First-principles data

compound; space group; system; functional; result
SiTe2; I-42d; holes; HSE06 + spin-orbit coupling; "thermoelectric power (TEP) at 600 K with doping of 1e+18 per cubic centimetre 516 μV/K; thermoelectric power (TEP) at 600 K with doping of 1e+19 per cubic centimetre 322 μV/K; thermoelectric power (TEP) at 600 K with doping of 1e+20 per cubic centimetre 160 μV/K; thermoelectric power (TEP) at 600 K with doping of 1e+21 per cubic centimetre 90 μV/K"
Ag2Ti4O9; C2/m; -; r2SCAN meta-GGA; static dielectric constant ε0 19.3
SrSiB2O6; R-3; at 600 K; r2SCAN meta-GGA; "percentage ratio of third-order to harmonic forces under classical thermal sampling 17; percent of heat-carrying phonon scattering due to four-phonon processes 11; tunnelling contribution as a percentage of thermal conductivity 10"
aluminum phosphate; P21; n-type conduction; HSE06 + spin-orbit coupling; "thermoelectric power (TEP) at 300 K with doping of 1e+18 per cubic centimetre -420 μV/K; thermoelectric power (TEP) at 300 K with doping of 1e+19 per cubic centimetre -228 μV/K; thermoelectric power (TEP) at 300 K with doping of 1e+20 per cubic centimetre -76 μV/K"